Simulation summary

| crystal | system | method | remark | mean ICOHP per Cl-Sr bond, added Cl with 2 Sr neighbors [eV] | mean ICOBI per Cl–Sr bond, added Cl with 2 Sr neighbours |
|---|---|---|---|---|---|
| reconstructed hydroxylated tetragonal SrTiO3(001), SrO-terminated, with OH bridging two Sr and lattice OH, after replacing 6.6 OH per nm² by Cl | 1.21 nm^2 surface supercell | r2SCAN+rVV10 | a rebuilt layer, which a real surface needn't reach; from a provisional projection | -1.26 | 0.19 |